DFT results

According to r²SCAN, monoclinic ordered CoSi₀.₂₅Ge₀.₇₅ (#8) has a formation energy from the elements of -0.14 eV/atom.

At the HSE level, Tl2MnSnBr6 (R-3) shows a formation energy from the elements of -1.05 eV/atom.

According to mBEEF, Tl3In5Te4 (P3m1) (remark: doubtful: it includes the strain energy of another functional's geometry) has a formation energy from the elements of -0.25 eV/atom.

At the GGA-PBEsol level, Ag4AlGa3Se8 (P1) shows a formation energy from the elements of -0.45 eV/atom.

According to r²SCAN, X1-La₂O₅Si has a formation energy from the elements of -3.61 eV/atom.

At the r²SCAN level, rhombohedral AlO₆Sb₂Sc (#160) shows a formation energy from the elements of -2.45 eV/atom.

According to r²SCAN, TiAuCu2 (Fm-3m) has a formation energy from the elements of -0.20 eV/atom.

According to HSE, hexagonal Al₃Cu₂PtZr₃ (#189) (remark: doubtful: it includes the strain energy of another functional's geometry) has a formation energy from the elements of -0.72 eV/atom.

At the r²SCAN level, trigonal Al₃Rh₂ (#164) shows a formation energy from the elements of -0.89 eV/atom.

At the rev-vdW-DF2 level, monoclinic ordered Hf₀.₆Zr₀.₄S₁.₂Te₀.₈ (#8) (remark: doubtful: it includes the strain energy of another functional's geometry) shows a formation energy from the elements of -1.39 eV/atom.

At the r2SCAN+D3(BJ)-ATM level, Sc4AsS3 (I4/mmm) shows a formation energy from the elements of -2.09 eV/atom.

According to r2SCAN+D3(BJ), triclinic S₅Sb₆Se (#1) (remark: doubtful: it includes the strain energy of another functional's geometry) has a formation energy from the elements of -0.17 eV/atom.

At the rVV10 level, a sheet of CaGe2As2 (R-3m) (1 layer) shows a formation energy from the elements of -0.32 eV/atom.

At the r²SCAN level, BaCa2Mg9 (R-3m) (remark: doubtful: it includes the strain energy of another functional's geometry) shows a formation energy from the elements of -0.10 eV/atom.

According to r²SCAN, La2PdAl2 (C2/m) has a formation energy from the elements of -0.63 eV/atom.

According to r²SCAN, ScCo2Al (Pm-3m) has a formation energy from the elements of -0.38 eV/atom.